{"compound": "Mo(110) (clean) vs. a-HfO₂ (6.7 OH nm⁻²)", "system": "initial uptake of MoOCl4 with no inhibitor, precursor at 10 Pa", "method": "transition-state theory on rev-vdW-DF2//r²SCAN+rVV10 (no better than guessing on published processes)", "remark": "this method missed its lab check on sticking probabilities; first steps on ideal surfaces, not a film's selectivity; one patch of a glass that a learned potential made; this approach missed its lab check on selectivity; uptake on HfO2 may be too low; uptake on Mo(110) may be too high", "log10 of the ratio of the uptake rate on Mo(110) to that on HfO₂ at 250 °C": 3.0, "log10 of the ratio of the uptake rate on Mo(110) to that on HfO₂ at 400 °C": 3.4}